Calculated properties

Q: What does SevenNet-0 (machine-learned potential) give for Be4Si3GeAs4P4 (Cm)?
A: The bulk modulus B is 69 GPa.

Task: estimate the MACE-MPA-0 (machine-learned potential) result for a neutral V(Mg) center (next to 8 Mg and 4 Sn) in Mg2 Sn1 (P-62m, No. 189) (36-atom host supercell, Sn-rich regime).
Answer: E_form 0.38 eV

Q: What does PBEsol give for the (100) surface of PdNiGe (Pmn21) (7.8 Å film)?
A: The WF is 4.87 eV.

Task: estimate the RPBE result for ordered ZnS0.5Se0.5 (11-20) (R3m, No. 160) (5.8 Å slab).
Answer: ionization potential (IP) 5.71 eV

Task: estimate the PBEsol result for Ge2 Si3 Sn1 (11-20) (P3m1, No. 156) (hydrogen-terminated film, 6.0 Å thick).
Answer: ionization potential (IP) 4.72 eV

Q: What does r²SCAN give for the (110) surface of ZrTaC2 (P4/mmm) (9.2 Å film)?
A: The calculated Eg is 0.00 eV.

Q: What does PBEsol give for rocksalt EuO (110) (3.5 Å slab) (remark: doubtful)?
A: The density of states within about 0.2 eV of the Fermi energy is 1.020 states/eV per atom and the spin polarization near the Fermi level is 86.38 %.

Q: What does HSE03 give for spinel Sn3N4?
A: The calculated maximum bandgap in the neighbourhood of the Fermi energy is 1.119 eV and the calculated E_LUMO − E_HOMO is 1.119 eV.
When it is measured, the band gap is 1.55 eV (γ, spinel).